Calculated properties

When CaTlSbBr<sub>5</sub>Cl (P1) is calculated with r2SCAN meta-GGA, the hole effective mass m<sub>h</sub>* harmonically averaged over directions is 1.445 m₀, the max. Γ phonon freq. (computed cell) is 225.9 cm-1 and the energy relative to the composition-weighted average of CaTlSbCl<sub>6</sub> and CaTlSbBr<sub>6</sub> in their P312 forms is -0.098 meV atom⁻¹. We ran TASK on BeGaAlTe<sub>4</sub> (I-4) (+1.6% (001) biaxial strain) and found that its computed energy band gap is 1.85 eV. We ran r2SCAN meta-GGA on Ag<sub>2</sub>Co<sub>5</sub> (I4/mmm) (remark: doubtful: it relaxed to a cell whose proportions differ from the given one's by over 8%) and found that its transverse elastic wave velocity in the polycrystal is 2.553 km s⁻¹ and its Θ<sub>D</sub> (elastic) is 363.8 K. We ran DFT-LDA on TaIr2Ga (I4/mmm) and found that its near-Fermi-level density of states (DOS, window half-width ≈ 0.2 eV) is 0.279 states/eV per atom and its mean Fermi speed is 4.190 10⁵ m/s. We ran GFN1-xTB (tight binding) on InGa<sub>3</sub>Al<sub>2</sub>P<sub>6</sub> (P3m1) and found that its bulk modulus is 71 GPa. We ran r²SCAN+SOC on gold diantimonide (Pnnm) and found that its near-Fermi-level density of states (DOS, window half-width ≈ 0.4 eV) is 0.410 states/eV per atom. We ran GGA-PBEsol on In<sub>3</sub>Ga<sub>3</sub>PAs<sub>5</sub> (Pmm2) and found that its bulk modulus is 63 GPa. We ran r2SCAN meta-GGA on Zr<sub>4</sub>InSiN<sub>2</sub> (P-6m2) and found that its electrical resistivity at 300 K is 34.6 uOhm cm. We ran HSE06 hybrid DFT on Sr<sub>3</sub>Cr<sub>2</sub>O<sub>6</sub> (I4/mmm) and found that its V/N is 13.6 Å3/atom. We ran HSE06 hybrid DFT on Pt<sub>3</sub>Cu<sub>2</sub> (R-3m) and found that its elastic stiffness c44 is 47.90 GPa, its ν (Hill average) is 0.339, its polycrystalline P-wave velocity is 4.357 km s⁻¹, its transverse elastic wave velocity in the polycrystal is 2.149 km s⁻¹ and its Θ<sub>D</sub> (elastic) is 297.9 K. We ran SevenNet-l3i5 (machine-learned potential) on Ba<sub>2</sub>MgCaSe<sub>4</sub> (P2/m) and found that its bulk modulus is 42 GPa. We ran DFT-LDA on ScCo (Pm-3m) and found that its formation energy is -0.43 eV/atom. We ran GGA-PBEsol on Ti<sub>2</sub>GeO (R3m) and found that its formation energy is -1.46 eV/atom. When LaAuSTe (R-3m) is calculated with rVV10+SOC, the computed energy band gap is 0.00 eV. When KAg<sub>3</sub>ZrSe<sub>4</sub> (P-43m) (uniaxial strain ∥ [110]: -0.8%) is calculated with HSE06 hybrid DFT, the lowest zone-centre optic mode frequency (negative when imaginary) is 39.09 cm-1. We ran GGA-PBEsol on TiRhZn (C2/c) and found that its Θ<sub>D</sub> (elastic) is 365.7 K. We ran vdW-DF on Ag<sub>2</sub>HfI<sub>6</sub> (R-3) and found that its hole effective mass m<sub>h</sub>* harmonically averaged over directions is 0.968 m₀. When AgGeSeS<sub>2</sub> (C2/m) is calculated with rVV10, the formation energy is -0.21 eV/atom. We ran r²SCAN+D4 on Al<sub>3</sub>InS<sub>6</sub> (Cm) and found that its lowest zone-centre optic mode frequency (negative when imaginary) is 57.27 cm-1, its average high-frequency dielectric constant is 4.175 and its directionally averaged long-wavelength refractive index is 2.043. When InB<sub>3</sub>P<sub>2</sub>Sb<sub>2</sub> (P-4m2) is calculated with PET-MAD-S 1.6 (machine-learned potential), the V/N is 17.9 Å3/atom. We ran r2SCAN meta-GGA on KSnS<sub>3</sub> (P-1) ((001) biaxial strain, ε<sub>∥</sub> = -4.5%, ε<sub>⊥</sub> = 0) (remark: without LO-TO splitting) and found that its top zone-centre optical mode is 485 cm-1. When SnSiO<sub>4</sub> (Cmmm) (-3% (001) biaxial strain) is calculated with GLLB-SC, the computed minimum direct band gap is 5.269 eV. When AlGeS<sub>2</sub> (R-3m) is calculated with OFR2, the V/N is 19.5 Å3/atom. We ran DFT-LDA on Sr<sub>3</sub>CoO<sub>6</sub> (C2/m) (constrained to the Ba<sub>3</sub>CoO<sub>6</sub> lattice) and found that its near-Fermi-level density of states (DOS, window half-width ≈ 0.2 eV) is 0.607 states/eV per atom, its degree of spin polarisation around E<sub>F</sub> is -95.95 % and its maximum local spin moment is 1.399 μB.